Computed values

RbMgP (P4/nmm) (at 600 K) was studied in r2SCAN+rVV10, where its third-order force as a percentage of the second-order force for classical thermal displacements equals 26, its percentage of the inverse lifetime of heat-carrying phonons due to four-phonon collisions equals 15 and its Wigner coherence term as a percentage of total κL equals 6. NbMnBa2O6 (C2/c, #15) (temperature: 600 K) was studied in r2SCAN+U, where its third-order force as a percentage of the second-order force for classical thermal displacements equals 21, its percentage of the inverse lifetime of heat-carrying phonons due to four-phonon collisions equals 8 and its Wigner coherence term as a percentage of total κL equals 23.